DFT-HSE06 gives a nearest-neighbor Vac<sub>O</sub>–Ti<sub>Hf</sub> pair in monoclinic HfO<sub>2</sub> (charge -1, spin 1/2, on the O site with 3 Hf at a mean 2.08 Å, about C1 symmetry, nucleus: O with 3 Hf at 2.10 to 2.22 Å and 1 Ti at 2.19 Å, 2.19 Å from the atom with the most spin) an oxygen-17 hyperfine interaction tensor eigenvalue closest to zero of -0.04 MHz, a principal component of A(¹⁷O) with the second-largest magnitude of 2.62 MHz, an oxygen-17 hyperfine interaction tensor eigenvalue farthest from zero of 6.73 MHz and a core-polarization contribution to the ¹⁷O isotropic hyperfine coupling constant of -0.34 MHz.
DFT-HSE06 predicts that the Cu<sub>Si</sub> defect in alpha-quartz SiO<sub>2</sub> (charge -2, spin 1/2, about C2 symmetry, nucleus: O with 2 Si at 1.61 to 1.65 Å, 4.4 Å from the atom with the most spin, mean of 2 alike) has an oxygen-17 hyperfine interaction tensor eigenvalue closest to zero of -0.10 MHz, a principal component of A(¹⁷O) with the second-largest magnitude of -0.15 MHz, an oxygen-17 hyperfine interaction tensor eigenvalue farthest from zero of -1.54 MHz and a core-polarization contribution to the ¹⁷O isotropic hyperfine coupling constant of 0.28 MHz.
DFT-HSE06 predicts that Fe on Al's site in α-Al2O3 (space group R-3c) (charge -1, spin 2, about C1 symmetry, nucleus: O with 3 Al at 1.80 to 1.92 Å and 1 Fe at 2.00 Å, 2.0 Å from the atom with the most spin) has an oxygen-17 hyperfine interaction tensor eigenvalue closest to zero of -6.28 MHz, a principal component of A(¹⁷O) with the second-largest magnitude of -8.26 MHz, an oxygen-17 hyperfine interaction tensor eigenvalue farthest from zero of -13.2 MHz and a core-polarization contribution to the ¹⁷O isotropic hyperfine coupling constant of 1.31 MHz.